First-principles data

Compound	Space group	Case	experimental value	Theory	Result
MgLaRu2Ge2	P4mm	neutral Ge antisite on the Ru site (Ge_Ru), 24 atoms per supercell, pure elements as reference	-	PET-OMat-S (machine-learned potential)	defect formation energy 1.64 eV
InSnTe	R-3m	sheet, 2 layers	-	r2SCAN+D3(BJ)	mean nearest-neighbour (NN) spacing 2.814 Å; distance between the outermost atomic planes 21.79 Å; avg. interlayer spacing 12.58 Å
Ga4BNP4	Cm	-	-	r²SCAN	conduction-band effective mass 0.39 mₑ
Y2Ti2O5S2	I4/mmm	-	band gap = 1.9 eV	HISS	theoretical E_g 2.49 eV